hydroxylated α-Al2O3(0001) slab bearing 15.3 bridging OH per square nanometer of surface, band of the Mo-O stretch of O bonded to Al and Mo (one mode per cell) at the reacting site after the step O-H* + MoF6 → O-MoF5* + HF, 1.4 nm² cell by rev-vdW-DF2 (remark: the product may have lower forms) → mean length of the bonds involved in the stretch 1.771 Å
α-cristobalite SiO2(101) with 4.9 single silanols per nm², band of the Si-O stretch of OH bonded to Si (mixed with the motion of the slab's own bonds; the higher in wavenumber of 2 such; one mode per cell) at the reacting site after the step O-H* + HfCp(NMe2)3 → O-Hf(C5H5)(NMe2)2* + HNMe2, 1.6 nm² cell by PBEsol (remark: the product may have lower forms) → mean length of the bonds involved in the stretch 1.612 Å
bare silicon (001) surface with a 2×1 reconstruction, band of the Si-H stretch of SiH bonded to three Si (one mode per cell) at the reacting site after the step SiH4(g) → SiH3* + H* (at the two atoms of one dimer (bare Si and bare Si)), 2.4 nm² cell by rev-vdW-DF2 (remark: the product may have lower forms) → mean length of the bonds involved in the stretch 1.506 Å
β-Si3N4(0001) with 6.0 NH2/nm² and 6.0 NH/nm², band of the antisymmetric N-H stretch of hydrogen-bonded NH2 bonded to Si (one mode per cell) at the reacting site after the step N-H* + MoCl5 → N-MoCl4* + HCl, 1.5 nm² cell by rev-vdW-DF2 (remark: the product may have lower forms) → mean length of the bonds involved in the stretch 1.023 Å